Computed values

formula, system, functional, remark, result
the gas-phase reaction [Mg(nPr)2]2 → 2 Mg(nPr)2, -, r2SCAN-D4//PBE0-D3(BJ), not checked against measurements, ΔH_298K of dissociation 128.3 kJ mol⁻¹
gas-phase reaction W2Br10 → 2 WBr5, -, rev-vdW-DF2//PBE0-D3(BJ), not checked against measurements; spin-orbit coupling is treated only roughly; a ground state's spin is unsure, dissociation enthalpy (T = 298 K) 50.3 kJ mol⁻¹
gas-phase reaction Mo2O2Cl6 → 2 MoOCl3, -, RPBE//PBE0-D3(BJ), not checked against measurements; a ground state's spin is unsure, dissociation enthalpy (T = 298 K) 36.9 kJ mol⁻¹
gas-phase reaction [GaMe2F]2 → 2 GaMe2F, -, CCSD(T)//PBE0-D3(BJ), -, ΔH_298K of dissociation 163.9 kJ mol⁻¹
gas-phase reaction [CuEt]2 → 2 CuEt, -, ωB97M(2)//PBE0-D3(BJ), not checked against measurements; the dimer is a loose pair, ΔH_298K of dissociation 140.0 kJ mol⁻¹
the gas-phase reaction Ti2Br8 → 2 TiBr4, -, rev-vdW-DF2//PBE0-D3(BJ), not checked against measurements, dissociation enthalpy (T = 298 K) 7.1 kJ mol⁻¹
gas-phase reaction [Mo(NMe2)4]2 → 2 Mo(NMe2)4, -, ωB97M-V//PBE0-D3(BJ), not checked against measurements; the dimer is a loose pair, ΔH_298K of dissociation 21.9 kJ mol⁻¹; reaction free energy at 298 K and 1 bar -26 kJ mol⁻¹; reaction free energy at 500 K and 1 bar -62 kJ mol⁻¹; reaction free energy at 700 K and 1 bar -98 kJ mol⁻¹
the gas-phase reaction [GaH2(vinyl)]2 → 2 GaH2(vinyl), -, ωB97M(2)//PBE0-D3(BJ), not checked against measurements, ΔH_298K of dissociation 87.9 kJ mol⁻¹
gas-phase reaction [InMe2(SMe)]2 → 2 InMe2(SMe), -, r2SCAN-D4//PBE0-D3(BJ), not checked against measurements, ΔH_298K of dissociation 158.6 kJ mol⁻¹
gas-phase reaction [Bi(OEt)3]2 → 2 Bi(OEt)3, -, ωB97M(2)//PBE0-D3(BJ), not checked against measurements, ΔH_298K of dissociation 90.2 kJ mol⁻¹
gas-phase reaction W2O2Cl8 → 2 WOCl4, -, r2SCAN-D4//PBE0-D3(BJ), not checked against measurements, dissociation enthalpy (T = 298 K) 33.5 kJ mol⁻¹
the gas-phase reaction [ZnHF]2 → 2 ZnHF, -, ωB97M(2)//PBE0-D3(BJ), not checked against measurements, ΔH_298K of dissociation 122.6 kJ mol⁻¹
gas-phase reaction [B(vinyl)3]2 → 2 B(vinyl)3, -, PBE0-D3(BJ), not checked against measurements; the dimer is a loose pair, ΔH_298K of dissociation 16.8 kJ mol⁻¹; molar reaction entropy Δ_rS_m at 298 K and 1 bar 148 J/(mol K)
the gas-phase reaction [CuH]2 → 2 CuH, -, CCSD(T)//PBE0-D3(BJ), not checked against measurements, ΔH_298K of dissociation 140.1 kJ mol⁻¹
the gas-phase reaction [Zn(NMe2)2]2 → 2 Zn(NMe2)2, -, ωB97M(2)//PBE0-D3(BJ), not checked against measurements, ΔH_298K of dissociation 158.4 kJ mol⁻¹
gas-phase reaction [NbBr5]2 → 2 NbBr5, -, PBE0-D3(BJ), not checked against measurements, ΔH_298K of dissociation 55.1 kJ mol⁻¹; molar reaction entropy Δ_rS_m at 298 K and 1 bar 194 J/(mol K)
gas-phase reaction [Sc(NMe2)3]2 → 2 Sc(NMe2)3, -, ωB97M(2)//PBE0-D3(BJ), not checked against measurements, ΔH_298K of dissociation 262.3 kJ mol⁻¹
gas-phase reaction [BCl2(SMe)]2 → 2 BCl2(SMe), -, PBE0-D3(BJ), not checked against measurements, ΔH_298K of dissociation 50.6 kJ mol⁻¹; molar reaction entropy Δ_rS_m at 298 K and 1 bar 208 J/(mol K)
the gas-phase reaction [LuI3]2 → 2 LuI3, -, PBE0-D3(BJ), not checked against measurements, ΔH_298K of dissociation 203.8 kJ mol⁻¹; molar reaction entropy Δ_rS_m at 298 K and 1 bar 183 J/(mol K)
gas-phase reaction [V(OiPr)4]2 → 2 V(OiPr)4, -, ωB97M-V//PBE0-D3(BJ), not checked against measurements; a ground state's spin is unsure, ΔH_298K of dissociation 110.4 kJ mol⁻¹; reaction free energy at 298 K and 1 bar 29 kJ mol⁻¹; reaction free energy at 500 K and 1 bar -22 kJ mol⁻¹; reaction free energy at 700 K and 1 bar -71 kJ mol⁻¹
gas-phase reaction [InCl3]2 → 2 InCl3, -, PBE0-D3(BJ), -, ΔH_298K of dissociation 121.0 kJ mol⁻¹; molar reaction entropy Δ_rS_m at 298 K and 1 bar 167 J/(mol K)
gas-phase reaction [Bi(OH)3]2 → 2 Bi(OH)3, -, PBE0-D3(BJ), not checked against measurements, ΔH_298K of dissociation 83.2 kJ mol⁻¹; molar reaction entropy Δ_rS_m at 298 K and 1 bar 188 J/(mol K)
the gas-phase reaction [Mg(OSiMe3)2]2 → 2 Mg(OSiMe3)2, -, r2SCAN-D4//PBE0-D3(BJ), not checked against measurements, ΔH_298K of dissociation 279.5 kJ mol⁻¹
gas-phase reaction [NbCl5]2 → 2 NbCl5, -, ωB97M-V//PBE0-D3(BJ), not checked against measurements, ΔH_298K of dissociation 55.2 kJ mol⁻¹; reaction free energy at 298 K and 1 bar 1 kJ mol⁻¹; reaction free energy at 500 K and 1 bar -38 kJ mol⁻¹; reaction free energy at 700 K and 1 bar -76 kJ mol⁻¹
gas-phase reaction [GaHMe2]2 → 2 GaHMe2, -, r2SCAN-D4//PBE0-D3(BJ), not checked against measurements, ΔH_298K of dissociation 107.9 kJ mol⁻¹
gas-phase reaction [GaMe2(OMe)]2 → 2 GaMe2(OMe), -, CCSD(T)//PBE0-D3(BJ), not checked against measurements, ΔH_298K of dissociation 192.5 kJ mol⁻¹
the gas-phase reaction [Sr(Me-amd)2]2 → 2 Sr(Me-amd)2, "Me-amd: N,N'-dimethylacetamidinato", ωB97M-V//PBE0-D3(BJ), not checked against measurements, ΔH_298K of dissociation 191.1 kJ mol⁻¹; reaction free energy at 298 K and 1 bar 136 kJ mol⁻¹; reaction free energy at 500 K and 1 bar 96 kJ mol⁻¹; reaction free energy at 700 K and 1 bar 56 kJ mol⁻¹
gas-phase reaction [In(SiH3)3]2 → 2 In(SiH3)3, -, PBE0-D3(BJ), not checked against measurements, ΔH_298K of dissociation 82.9 kJ mol⁻¹; molar reaction entropy Δ_rS_m at 298 K and 1 bar 188 J/(mol K)
gas-phase reaction [BH2(NEtMe)]2 → 2 BH2(NEtMe), -, r2SCAN-D4//PBE0-D3(BJ), not checked against measurements, ΔH_298K of dissociation 78.4 kJ mol⁻¹
the gas-phase reaction [B(OH)3]2 → 2 B(OH)3, -, ωB97M(2)//PBE0-D3(BJ), not checked against measurements; the dimer is a loose pair, ΔH_298K of dissociation 39.5 kJ mol⁻¹
gas-phase reaction [GaFCl2]2 → 2 GaFCl2, -, ωB97M(2)//PBE0-D3(BJ), -, ΔH_298K of dissociation 158.6 kJ mol⁻¹
the gas-phase reaction Zr2Cl8 → 2 ZrCl4, -, RPBE//PBE0-D3(BJ), not checked against measurements, dissociation enthalpy (T = 298 K) -22.5 kJ mol⁻¹